{"formula": "mercury dibromide", "sg": "#164", "case": "free-standing 2D crystal, 2L", "xc": "HSE06+BSE", "binding energy of the lowest direct exciton [eV]": 0.693, "energy of the lowest bright exciton [eV]": 2.660}
{"formula": "CsSrSb", "sg": "#129", "xc": "AK13", "hole mass (harmonic mean over directions) [m_e]": 1.900}